Within PBEsol, the Σ51 (117)[1-10] symmetric tilt grain boundary in CsCl-type RuAl (remark: not checked against measurements) is found to have a work of separation into two free surfaces of 4.13 J/m2.

Within RPBE, the interface between Al- and Al2-terminated θ-CuAl2(110) slabs with 27.8 interfacial O atoms per nm² (bottom-up layer sequence, 0° between close-packed rows) (remark: the same calculation in r2SCAN missed its lab check; an idealized interface; the parted faces rebuild; a lower structure may exist) is found to have a lowest work of separation over all cuts of 1.38 J/m2.